DFT results

Compound & Method & Remark & BDE at 0 K [eV] \\
\hline
gas-phase dissociation ZrCl(OMe)2 → Zr(OMe)2 + Cl & B2GP-PLYP-D3(BJ)//ωB97X-D3(BJ) & not checked against measurements; a ground state's spin is unsure & 5.52 \\
the gas-phase dissociation RuMeF3 → RuMeF2 + F & PBE0-D3(BJ)//ωB97X-D3(BJ) & not checked against measurements; a ground state's spin is unsure & 3.20 \\